First-principles data

monoclinic HfO₂ (#14), C_O, 3-fold Hf-coordinated O site, mean distance 2.08 Å, total magnetic moment 1 μB for q = +5 and 0 μB for q = +4 | HISS (remark: it has rearranged away from the named sites; one charge is never the lowest (negative U); such values missed their lab check) | E(q = +5, Req of q = +4) − E(q = +5, Req of q = +5): 2.86 eV | E(q = +4, Req of q = +5) − E(q = +4, Req of q = +4): 3.18 eV